First-principles data

CaZrMn4Si4 in C2/m by DFT (r2SCAN) → density of states within about 0.2 eV of the Fermi energy 0.495 states/eV per atom, spin polarization around the Fermi energy -22.49 %, maximum spin magnetic moment on a single atom 2.451 Bohr magnetons
YCI, freestanding sheet, biaxial in-plane strain ε = -1.2% by DFT (PBE) → density of states within about 0.2 eV of the Fermi energy 0.303 states/eV per atom, E_strained − E_unstrained 2.143 meV atom⁻¹, average in-plane stress (tensile positive) -1.137 N/m
hexagonal Pt2Si, -1.5% strain applied along the [1-100] axis by DFT (PBEsol) → density of states within about 0.2 eV of the Fermi energy 0.198 states/eV per atom, E_strained − E_unstrained 0.722 meV atom⁻¹, uniaxial tensile stress (negative in compression) -0.908 GPa
PtNiSi in Pm by RPBE → density of states within about 0.2 eV of the Fermi energy 0.255 states/eV per atom
Hf4Si3Ge in P2/m, at 10 GPa by DFT (PBE) → density of states within about 0.2 eV of the Fermi energy 0.378 states/eV per atom
RuNi in R-3m by DFT (PBE) → density of states within about 0.2 eV of the Fermi energy 1.328 states/eV per atom, average electron speed at the Fermi level 3.683 10⁵ m/s, ħω_p (directional average) 7.543 eV, Drude plasma frequency for light polarized in the basal plane 7.928 eV, Drude plasma energy ħω_p along the c axis 6.706 eV, bulk resistivity × MFP, directional mean 4.592 10⁻¹⁶ Ω m²
TiMoCoPt in F-43m by DFT (PBE) (remark: not the ground state) → density of states within about 0.2 eV of the Fermi energy 1.217 states/eV per atom, average electron speed at the Fermi level 1.991 10⁵ m/s, spin polarization around the Fermi energy 32.09 %, maximum spin magnetic moment on a single atom 0.410 Bohr magnetons, ħω_p (directional average) 3.884 eV, bulk resistivity × MFP, directional mean 9.400 10⁻¹⁶ Ω m²
Ti2V2Si3Sn in Pm, on the lattice of Ti2V2Si3Ge by DFT (r2SCAN) → density of states within about 0.2 eV of the Fermi energy 0.616 states/eV per atom
ZrNb2MoN4 in P2/m, -0.8% strain applied along the [010] axis by DFT (PBEsol) → density of states within about 0.2 eV of the Fermi energy 0.285 states/eV per atom, E_strained − E_unstrained 0.804 meV atom⁻¹, uniaxial tensile stress (negative in compression) -2.916 GPa
FePdNi2 in Pmm2 by DFT (PBEsol) → density of states within about 0.2 eV of the Fermi energy 0.793 states/eV per atom, spin polarization around the Fermi energy -62.67 %, maximum spin magnetic moment on a single atom 3.040 Bohr magnetons
CaFeO2 in P4/mmm by DFT (PBEsol) → density of states within about 0.2 eV of the Fermi energy 0.456 states/eV per atom, average electron speed at the Fermi level 3.773 10⁵ m/s, spin polarization around the Fermi energy -56.87 %, maximum spin magnetic moment on a single atom 2.558 Bohr magnetons
Ga3Al in I4/mmm, at 4 GPa by DFT (PBEsol) → density of states within about 0.2 eV of the Fermi energy 0.403 states/eV per atom, average electron speed at the Fermi level 14.42 10⁵ m/s
Ag by RPBE (remark: doubtful) → density of states within about 0.2 eV of the Fermi energy 0.283 states/eV per atom
TiMoSe2S2 in P-6m2 by PBE+D3(BJ) → density of states within about 0.2 eV of the Fermi energy 0.209 states/eV per atom
L10 NiFe in P4/mmm by TPSS → density of states within about 0.2 eV of the Fermi energy 0.610 states/eV per atom, average electron speed at the Fermi level 4.871 10⁵ m/s, spin polarization around the Fermi energy -36.48 %, maximum spin magnetic moment on a single atom 2.584 Bohr magnetons; vs expt.: Fe0.5Ni0.5 (alloy, Fm-3m): ordered moment 2.6 μB (for Fe, neutron diffraction and magnetometry)
KNa3Ga6 in I4mm, ε_biax = -1.5% in the (001) plane by DFT (PBEsol) (remark: doubtful: the k-mesh, or the interpolation on it, may be too coarse) → density of states within about 0.2 eV of the Fermi energy 0.067 states/eV per atom
TeMoO6, freestanding sheet by DFT (PBE) → density of states within about 0.2 eV of the Fermi energy 0.206 states/eV per atom
PdCuAuSn in F-43m, at 5 GPa by DFT (PBE) → density of states within about 0.2 eV of the Fermi energy 0.382 states/eV per atom, average electron speed at the Fermi level 8.716 10⁵ m/s
K2CoPdF6 in P4/mmm, using the K2CoNiF6 cell parameters by DFT (LDA) (remark: doubtful: a missing or small moment may come from starting with too little spin, or none) → density of states within about 0.2 eV of the Fermi energy 0.601 states/eV per atom, spin polarization around the Fermi energy -67.12 %
Zr3Fe4Sb2 in P-62m, +1.5% strain applied along the [11-20] axis by DFT (PBEsol) (remark: doubtful: the average over energy may be far from the value at the Fermi level itself, and can even change the other way) → density of states within about 0.2 eV of the Fermi energy 0.812 states/eV per atom
Na6ZnGe2 in C2/m, on the lattice of Na6ZnSn2 by DFT (r2SCAN) → density of states within about 0.2 eV of the Fermi energy 0.050 states/eV per atom
AlIn3 in Pm-3m by RPBE (remark: doubtful) → density of states within about 0.2 eV of the Fermi energy 0.509 states/eV per atom, average electron speed at the Fermi level 11.90 10⁵ m/s
Sr2RhO4 in I4/mmm by DFT (PBE) → density of states within about 0.2 eV of the Fermi energy 0.438 states/eV per atom, spin polarization around the Fermi energy -39.10 %, maximum spin magnetic moment on a single atom 0.637 Bohr magnetons
HfVMn in Imma, -2% strain applied along the [001] axis by LAK → density of states within about 0.2 eV of the Fermi energy 0.553 states/eV per atom